Calculated properties

With r2SCAN, we obtain for WRh5 (Amm2) an interband ε2 (3 eV) of 26 and an interband ε2 (5 eV) of 8.6.
Calculations on Ca2Rh4PtSb3 (P-4m2) with r2SCAN yield an interband ε2 (0.5 eV) of 53, an interband ε2 (0.75 eV) of 39, an interband ε2 (1 eV) of 25, an interband ε2 (1.25 eV) of 26, an interband ε2 (1.5 eV) of 25 and an interband ε2 (2 eV) of 14.
With r2SCAN, we obtain for HfCo4Ga (F-43m) an interband ε2 (3 eV) of 18 and an interband ε2 (5 eV) of 10.
With r2SCAN, we obtain for ordered CaIrGa0.5Al0.5 (Ibam) an interband ε2 (3 eV) of 13 and an interband ε2 (5 eV) of 4.8.
Calculations on HfNi3Zn9 (C2/m) with r2SCAN yield an interband ε2 (3 eV) of 14 and an interband ε2 (5 eV) of 8.3.
With r²SCAN+rVV10, we obtain for LaZnBi2 (P4/nmm) an interband ε2 (0.5 eV) of 28, an interband ε2 (0.75 eV) of 19, an interband ε2 (1 eV) of 24, an interband ε2 (1.25 eV) of 20, an interband ε2 (1.5 eV) of 26 and an interband ε2 (2 eV) of 28.
Calculations on SrAg3Mn4O12 (Im-3) with r²SCAN+U yield an interband ε2 (3 eV) of 7.6 and an interband ε2 (5 eV) of 4.1.
Calculations on Nb2Te (P4/nmm) with r²SCAN+rVV10 yield an interband ε2 (3 eV) of 16 and an interband ε2 (5 eV) of 12.